With transition-state theory on rev-vdW-DF2//r²SCAN+rVV10, we obtain for the reaction C6H11* + H2 → C6H12 + H* at a full inhibitor layer of 3-hexyne (bound by hexyne + H* → C6H11*; 2.5 per nm²) on amorphous HfO2 with 6.7 OH per 100 Å² of surface (at a gas pressure of 10 Pa, in a 1.19 nm² simulation cell) (remark: r2SCAN+rVV10 missed its lab check on layers' densities and losses; a higher saddle may lie on the way; one patch of a glass that a learned potential made; with estimated vibrations) a log10 of the rate constant from the adsorbed state in s⁻¹ at 250 °C of -15.7. With PBEsol at r²SCAN's lattice, we obtain for H_{i} in periclase (MgO) (charge +1, C3v symmetry, local vibrational mode: the highest of 2, mainly a stretch of O-H) a harmonic wavenumber ν̃ of 3218 1/cm.